Simulation summary

formula, symmetry, system, method, remark, specific surface energy [J/m2]
CaCd3, Pm-3m, "(111) surface, 7.9 Å film", DFT (PBEsol), -, 0.58
tetragonal Zr2Zn, "I4/mmm, no. 139", "(100) face, 4.9 Å thick layer", DFT (LDA), doubtful: it includes the strain energy of another functional's geometry, 1.94
B2 RuAl, "Pm-3m, no. 221", "(110) face, 12.5 Å thick layer", MACE-MPA-0 (machine-learned potential), -, 2.29
antifluorite Mg2Sn, -, "(111) face, 7.8 Å thick layer", DFT (PBEsol), -, 0.52
Pd2Si, P-62m, "(10-10) surface, 16.8 Å film", PET-OMAD-S (machine-learned potential), -, 1.69
L12 Ni3Fe, Pm-3m, "(111) surface, 6.1 Å film", EAM (force field), -, 1.66
C40 NbSi2, P6222, "(0001) surface, 4.4 Å film", DFT (LDA), doubtful: it includes the strain energy of another functional's geometry, 2.41
rhombohedral CoPtSi4, "R-3m, no. 166", "(11-20) face, 7.7 Å thick layer", SevenNet-l3i5 (machine-learned potential), -, 1.24
zinc-blende AlAs, F-43m, "(110) surface, 6.0 Å film", PBE+D3, doubtful: it includes the strain energy of another functional's geometry, 0.94
rutile SnO2, -, "(110) face, 10.1 Å thick layer", MACE-MPA-0+D3(BJ) (machine-learned potential), -, 1.44
SrCu2Sb2, P4/nmm, "(100) surface, 6.8 Å film", PET-OMAD-S (machine-learned potential), -, 0.62
hexagonal InAlO3, "P6_3/mmc, no. 194", "(10-10) face, 5.6 Å thick layer", DFT (PBEsol), -, 0.96
tetragonal Cd2ZnS2Se, "I-4m2, no. 119", "(100) face, 8.1 Å thick layer", Stillinger-Weber (force field), -, 0.92
FeNiB2, Pmn21, "(100) surface, 7.7 Å film", DFT (LDA), doubtful: it includes the strain energy of another functional's geometry, 3.74
monoclinic AlGa5As6, "Cm, no. 8", "(010) face, 18.3 Å thick layer", DFT (LDA), doubtful: it includes the strain energy of another functional's geometry, 0.79
HfTiC2, Pmmn, "(010) surface, 9.1 Å film", DFT (PBE), -, 1.62